RuScGe (space group P6̄2m, No. 189) by r2SCAN => density 7.51 g/cc, energy above the lowest-energy combination of other phases -120 meV per atom, cohesive energy Ec 5.58 eV per atom, density of states at the Fermi energy 0.28 per eV per atom
Rh₆SiAsP (space group I4mm, No. 107) by PBEsol => density 9.65 g/cc, density of states at the Fermi energy 0.42 per eV per atom
CsLa4Sb2 (space group P4/mmm) by PBE => density 5.40 g/cc, energy above the lowest-energy combination of other phases 150 meV per atom, cohesive energy Ec 3.92 eV per atom, density of states at the Fermi energy 1.26 per eV per atom
SnInBaH (space group P3m1, No. 156) by r2SCAN+rVV10 => density 5.88 g/cc, cohesive energy Ec 3.28 eV per atom
HfPbO₄ (space group Cmmm, No. 65) by r2SCAN => density 9.36 g/cc, energy above the lowest-energy combination of other phases 30 meV per atom, cohesive energy Ec 5.78 eV per atom
Sn₂TeO₇ (space group C222₁, No. 20) by r2SCAN => density 6.78 g/cc, energy above the lowest-energy combination of other phases 44 meV per atom, cohesive energy Ec 4.32 eV per atom
PtLi₂Si₃ (space group P6₃/mmc, No. 194) by r2SCAN => density 5.64 g/cc, energy above the lowest-energy combination of other phases -57 meV per atom, cohesive energy Ec 4.33 eV per atom, density of states at the Fermi energy 0.03 per eV per atom
rock-salt vanadium carbide (space group Fm3̄m, No. 225) by r2SCAN+rVV10 => density 5.90 g/cc, energy above the lowest-energy combination of other phases 61 meV per atom, cohesive energy Ec 6.89 eV per atom, density of states at the Fermi energy 0.53 per eV per atom; vs expt.: density 5.81 g/cm³ (NaCl type, theoretical (from lattice)), cohesive energy 6.9 eV per atom (cubic, atomization energy from thermochemical data at 298 K)
NiO2 (space group P42/mnm) by r2SCAN => density 5.79 g/cc, cohesive energy Ec 4.20 eV per atom
γ-vanadium dihydride (space group Fm3̄m, No. 225) by PBE => density 4.72 g/cc, cohesive energy Ec 3.52 eV per atom, density of states at the Fermi energy 0.46 per eV per atom; vs expt.: density 4.55 g/cm³, cohesive energy 3.42 eV per atom
Ca₃H₂S₂ (space group R3̄m, No. 166) by r2SCAN => density 2.33 g/cc, cohesive energy Ec 4.08 eV per atom
Ta₂TiO₇ (space group I4̄m2, No. 119) by r2SCAN => density 6.62 g/cc, energy above the lowest-energy combination of other phases 18 meV per atom, cohesive energy Ec 7.19 eV per atom